Simulation summary

Formula  Space group  Case  Theory  Remark  Energy of substitution [eV]
Nb2 Pd1 S6  C2/m, monoclinic  substitutional phosphorus on the sulfur site (P_S) (site 1 of 3), 1 in 18  r2SCAN  doubtful: it includes the strain energy of another functional's geometry  1.7
N2 Ta1 Y1  P6₃/mmc, hexagonal  substitutional lanthanum on the yttrium site (La_Y), 1 in 8  PBEsol  -  1.5
Nb6C3N  R3  Ge substituting for C (site 1 of 3), 1 in 12  PET-MAD-S 1.6 (machine-learned potential)  -  3.3
Sc3Pd4Ag  R-3m  Ni substituting for Pd (next to 3 Ag, 6 Pd and 5 Sc), 1 in 16  HSE06  -  1.1
Ag2 Bi1 Br6 Na1  R3, rhombohedral  substitutional platinum on the sodium site (Pt_Na), 1 in 4  PET-OMat-S (machine-learned potential)  -  4.7
O12 Sr3 Ta4  Im3̄, cubic  substitutional zirconium on the strontium site (Zr_Sr), 1 in 6  PBEsol  doubtful  4.1
2H-niobium(IV) sulfide  -  substitutional iridium on the niobium site (Ir_Nb), 1 in 8  rVV10  -  1.8
Ge1 Ti2  I4/mcm, tetragonal  substitutional aluminum on the germanium site (Al_Ge), 1 in 8  r2SCAN  -  1.1